Calculated properties

Calculations on CaZr2TeO8 (Cmmm) with HISS yield a calculated band gap of 5.17 eV.